Computed values

Nb5Ga4 (P63/mcm), (21-31) surface; DFT-LDA; surface energy γ: 2.48 J m⁻²
RbMoSbO$_6$ (1 1 0) surface (Ima2, No. 46); DFT (r2SCAN) (remark: perhaps lowered by a distortion); surface energy γ: 1.04 J m⁻²
Rh$_2$HfIn (1 1 2) surface (I4/mmm, No. 139); DFT (r2SCAN); surface energy γ: 1.60 J m⁻²
Mo$_3$Pt$_2$N (2 2 1) surface (P4$_1$32, No. 213); DFT (r2SCAN); surface energy γ: 2.57 J m⁻²
LaY17Ir6O36 (P1), (210) surface; DFT (r2SCAN) (remark: may be polar); surface energy γ: 1.51 J m⁻²
La5Ga (C2/m), (100) surface; DFT (r2SCAN); surface energy γ: 0.69 J m⁻²
Zr3S (P42/n), (121) surface; r2SCAN+rVV10; surface energy γ: 1.77 J m⁻²
BaGa3Ru(210) surface (Pm-3m, No. 221); DFT (PBEsol); surface energy γ: 1.20 J m⁻²
YNi$_4$Pt (0 4 1) surface (Cmmm, No. 65); DFT (r2SCAN); surface energy γ: 2.08 J m⁻²
Sr$_2$H$_3$I (10-10) surface (P-3m1, No. 164); r2SCAN+rVV10; surface energy γ: 0.63 J m⁻²
La$_2$AlN$_3$ (0 2 1) surface (C2/c, No. 15); DFT (r2SCAN); surface energy γ: 1.27 J m⁻²
AgCd2AlSe4 (I-42m), (102) surface; DFT (r2SCAN); surface energy γ: 0.41 J m⁻²